Task: estimate the PET-MAD corrected by r2SCAN, by classical dynamics result for Pb8Zn3F22 (P1) (element: F, temperature: 800, vacancies: 0).
Answer: log Dtr (or upper bound) for F in the ideal lattice from DFT-corrected MLIP MD at T = 800 K -6.11 cm²/s, logarithm of the fluorine ion conductivity (or its upper limit) in the pristine crystal at 800 K -0.80 log₁₀ of S/cm and activation energy for F diffusion in the perfect crystal from MD with a DFT-corrected potential 0.65 eV

Task: estimate the PET-MAD corrected by r2SCAN, by classical dynamics result for Na2HfF6 (P-1) (element: F, temperature: 800, vacancies: 0) (remark: an upper limit, from simulated cells that differ widely).
Answer: log Dtr (or upper bound) for F in the ideal lattice from DFT-corrected MLIP MD at T = 800 K -6.01 cm²/s and logarithm of the fluorine ion conductivity (or its upper limit) in the pristine crystal at 800 K -0.97 log₁₀ of S/cm